DFT results

| Formula | Symmetry | Method | Remark | ΔE_mix vs. Cm Hf2ZrS6 and Cm Hf2ZrSe6 [meV per atom] |
|---|---|---|---|---|
| monoclinic Hf2S5SeZr | Cm | vdW-DF2 | doubtful: it includes the strain energy of another functional's geometry | 0.719 |